Calculated properties

Formula & Space group & Case & Theory & Result \\
\hline
YNb$_3$C$_3$ & No. 187 & (0001) biaxial strain, ε = +1.5% & GGA-PBE & average volume per atom 16.4 Å³/atom \\
NaFeCrF$_6$ & No. 1 & - & PBE+U & lattice parameter along the a axis 4.888 angstrom; unit-cell parameter b 9.163 angstrom; lattice parameter c 9.189 angstrom \\